Calculated properties

When the arsenic–iron complex (As$_{N}$–Fe$_{Ga}$) in gallium nitride (GaN) (charge +2, spin 5/2, about Cs symmetry, nucleus: Fe with 3 N at 1.91 Å and 1 As at 2.32 Å, part of the defect and with the most spin) is calculated with DD-PBE0 on HSE06 geometries (remark: a state with opposed spins is lower; not HSE06's ground state), the ∫(ρ↑ − ρ↓) dV over the atom's Voronoi cell is 3.549 electrons.
We ran rev-vdW-DF2 on r²SCAN+rVV10 geometries on a lone chromium (Cr) atom on free-standing pristine graphene, lattice stretched 4% in both in-plane directions (remark: the same calculation in r2SCAN+rVV10 missed its lab check) and found that its binding strength at the deepest site, measured from the isolated atom (positive if bound) is 0.66 eV.
We ran r²SCAN ΔSCF on an O atom (bonded to 4 Hf at 2.12 to 2.21 Å; 2.6 Å from the defect's centre; 4.2 Å into the monoclinic HfO2(010) from the electrode's outer plane) at N on O's site (4.5 Å into the monoclinic HfO2(010) from the electrode's outer plane) in a stack of monoclinic HfO2(010) between Mo(110) electrodes with 5.6 more O per nm² (remark: atoms' shifts narrowly missed their lab check; one small model of the interface; the shift's zero is unsure by a few tenths of an eV) and found that its BE(O 1s) − mean BE(O 1s in defect-free monoclinic HfO$_{2}$(010), 3–5.5 Å from the metal) is 0.11 eV.
We ran r2SCAN meta-GGA on a Ga atom (bonded to 4 O at 1.81 to 1.92 Å) in amorphous GaZnO_x (Ga/Zn = 5/1) (defect-free, quenched sample 8) (remark: such values missed their lab check; a learned potential made the glass) and found that its ⁷¹Ga C_Q is 15.3 MHz and its asymmetry parameter η of the electric field gradient tensor is 0.32.